{"formula": "L12 LuGa3", "xc": "r2SCAN + spin-orbit coupling", "remark": "not checked against measurements", "squared intraband plasma frequency in energy units, ħ²ω_p² [eV²]": 55.9}
{"formula": "α-MoSi2", "sg": "I4/mmm", "xc": "r2SCAN + spin-orbit coupling", "remark": "not checked against measurements", "(ħω_p,a)² [eV²]": 4.56, "(ħω_p,c)² [eV²]": 6.78}
{"formula": "YMgCu4", "sg": "F-43m", "xc": "r2SCAN meta-GGA", "remark": "not checked against measurements", "squared intraband plasma frequency in energy units, ħ²ω_p² [eV²]": 22.0}
{"formula": "tetragonal Ti2Rh", "sg": "#139", "xc": "RPBE", "remark": "not checked against measurements", "(ħω_p,a)² [eV²]": 16.4, "(ħω_p,c)² [eV²]": 9.68}
{"formula": "B2 NiAl", "xc": "GGA-PBEsol", "remark": "not checked against measurements", "squared intraband plasma frequency in energy units, ħ²ω_p² [eV²]": 52.3}
{"formula": "L12 VIr3", "xc": "r2SCAN meta-GGA", "remark": "not checked against measurements", "squared intraband plasma frequency in energy units, ħ²ω_p² [eV²]": 31.3}
{"formula": "orthorhombic LaPd", "sg": "#63", "xc": "RPBE", "remark": "not checked against measurements", "(ħω_p,a)² [eV²]": 19.6, "(ħω_p,b)² [eV²]": 15.4, "(ħω_p,c)² [eV²]": 26.7}
{"formula": "orthorhombic V3B4", "sg": "#71", "xc": "RPBE", "remark": "not checked against measurements", "(ħω_p,a)² [eV²]": 25.7, "(ħω_p,b)² [eV²]": 20.8, "(ħω_p,c)² [eV²]": 21.9}
{"formula": "L21 Ni2HfAl", "xc": "r2SCAN meta-GGA", "remark": "not checked against measurements", "squared intraband plasma frequency in energy units, ħ²ω_p² [eV²]": 22.6}
{"formula": "hexagonal close-packed Ru", "xc": "RPBE", "remark": "not checked against measurements", "(ħω_p,a)² [eV²]": 67.3, "(ħω_p,c)² [eV²]": 84.4}
{"formula": "rock salt SnAs", "xc": "RPBE", "remark": "not checked against measurements", "squared intraband plasma frequency in energy units, ħ²ω_p² [eV²]": 70.3}
{"formula": "hcp Mg", "sg": "P63/mmc", "xc": "GGA-PBEsol", "remark": "not checked against measurements", "(ħω_p,a)² [eV²]": 57.2, "(ħω_p,c)² [eV²]": 66.4}
{"formula": "hexagonal LuNi4B", "sg": "#191", "xc": "r2SCAN + spin-orbit coupling", "remark": "not checked against measurements", "(ħω_p,a)² [eV²]": 8.79, "(ħω_p,c)² [eV²]": 25.0}
{"formula": "PtCu3", "sg": "Pm-3m", "xc": "GGA-PBEsol", "remark": "not checked against measurements", "squared intraband plasma frequency in energy units, ħ²ω_p² [eV²]": 43.8}
{"formula": "Au2InGa2", "sg": "P63/mmc", "xc": "r2SCAN meta-GGA", "remark": "not checked against measurements", "(ħω_p,a)² [eV²]": 52.7, "(ħω_p,c)² [eV²]": 24.9}
{"formula": "B27 TiSi", "xc": "RPBE", "remark": "not checked against measurements", "(ħω_p,a)² [eV²]": 5.35, "(ħω_p,b)² [eV²]": 5.59, "(ħω_p,c)² [eV²]": 5.50}
{"formula": "hexagonal NbAu2", "sg": "#191", "xc": "RPBE", "remark": "not checked against measurements; the lattice has imaginary phonons at 295 K in one or more functionals", "(ħω_p,a)² [eV²]": 7.92, "(ħω_p,c)² [eV²]": 41.2}
{"formula": "tetragonal LaOs2Si2", "sg": "#139", "xc": "r2SCAN meta-GGA", "remark": "not checked against measurements", "(ħω_p,a)² [eV²]": 11.8, "(ħω_p,c)² [eV²]": 29.8}
{"formula": "D023 Al3Zr", "sg": "I4/mmm", "case": "D023 structure", "xc": "RPBE", "remark": "not checked against measurements", "(ħω_p,a)² [eV²]": 21.6, "(ħω_p,c)² [eV²]": 11.2}
{"formula": "CrB-type HfAl", "xc": "RPBE", "remark": "not checked against measurements", "(ħω_p,a)² [eV²]": 38.2, "(ħω_p,b)² [eV²]": 11.4, "(ħω_p,c)² [eV²]": 13.4}
{"formula": "SrNi3Ge2", "sg": "P63/mmc", "xc": "GGA-PBEsol", "remark": "not checked against measurements", "(ħω_p,a)² [eV²]": 33.4, "(ħω_p,c)² [eV²]": 1.80}
{"formula": "beta-LiPb", "sg": "#221", "xc": "GGA-PBEsol", "remark": "not checked against measurements; the lattice has imaginary phonons at 295 K in one or more functionals", "squared intraband plasma frequency in energy units, ħ²ω_p² [eV²]": 86.9}
{"formula": "Cu3Au-type HfRh3", "xc": "GGA-PBEsol", "remark": "not checked against measurements", "squared intraband plasma frequency in energy units, ħ²ω_p² [eV²]": 37.1}
{"formula": "CaF2-type CoSi2", "xc": "RPBE", "remark": "not checked against measurements", "squared intraband plasma frequency in energy units, ħ²ω_p² [eV²]": 39.0}